1. ScCr2AlS6 (space group R3): DFT-r2SCAN largest spin moment on one atom 2.907 μB
2. alpha-Ga2O3 (space group R-3c), W substituting for Ga, 1 in 16: DFT-r2SCAN (remark: doubtful) largest spin moment on one atom 1.621 μB
3. KGdS2 (11-20) surface (space group R-3m), film thickness 8.1 Å: HISS largest spin moment on one atom 7.009 μB
4. CuTa2O6 (space group P-1): DFT-r2SCAN (remark: not the ground state) largest spin moment on one atom 0.704 μB
5. SrFe2NAs (100) surface (space group Cmcm), film thickness 5.8 Å: HSE12s largest spin moment on one atom 3.137 μB
6. Cu3Nb2O8 (010) surface (space group P-1), film thickness 14.4 Å: DFT-r2SCAN (remark: not the ground state) largest spin moment on one atom 0.677 μB
7. Gd3GaO (space group C222): DFT-HSE06 largest spin moment on one atom 7.090 μB
8. CsAgSiAs2 (space group C2/m), neutral Ag vacancy, 30-atom cell: SCAN largest spin moment on one atom 0.143 μB
9. YCuMnTe3 (space group Cmcm): DFT-HSE06 largest spin moment on one atom 4.515 μB
10. CsTbS2 (space group R-3m), (11-20) surface, 4.1 Å film: DFT-HSE06 largest spin moment on one atom 5.916 μB
11. ScBi2S4Br (space group C2/m), v_{Bi}^× center, 48-atom supercell: DD-r2SCANH (remark: doubtful: differences from other cells or methods may come from unequal k-meshes, smearings or other settings) largest spin moment on one atom 0.353 μB
12. BaRuPtO6 (11-20) surface (space group P312), film thickness 5.3 Å: DFT-r2SCAN largest spin moment on one atom 0.823 μB
13. NiTi2O5 (001) surface (space group Cmcm), film thickness 14.8 Å: LDA+U largest spin moment on one atom 1.704 μB
14. RuIrCo (space group I4mm), Pd_{Ru} center, 1 of 9 replaced: DFT-HSE06 largest spin moment on one atom 2.272 μB
15. Rb6Ag6SbSe17 (space group C2): DFT-r2SCAN largest spin moment on one atom 0.292 μB
16. CrRu2Sn (space group R-3m): MGGAC largest spin moment on one atom 2.725 μB
17. Mg3Zn4S2Se5 (space group R3m), neutral Zn vacancy (site 3 of 4), 42-atom cell: DFT (LDA) largest spin moment on one atom 0.000 μB
18. murdochite-type Mg6MnO8: DFT (LDA) largest spin moment on one atom 2.690 μB
19. RbCrF6 (11-20) surface (space group R-3), film thickness 7.5 Å: rMS-RPBEl largest spin moment on one atom 0.965 μB
20. Mg2Sc2MnS6 (space group C2/m), (110) surface, 15.7 Å film: optPBE-vdW largest spin moment on one atom 4.273 μB
21. PrC3O6H3 (space group R3m): EV93 largest spin moment on one atom 1.877 μB
22. Y3Sc5N8 (space group Pm), neutral Sc vacancy (site 1 of 5), 32-atom cell: DFT-PBEsol largest spin moment on one atom 0.212 μB
23. PuSF (space group P4/nmm): DFT-PBEsol (remark: doubtful: the result may have an error that comes from the set-up or the analysis) largest spin moment on one atom 4.646 μB
24. Mn2CoZn (space group F-43m), (110) surface, 4.0 Å film: DFT-HSE06 largest spin moment on one atom 4.258 μB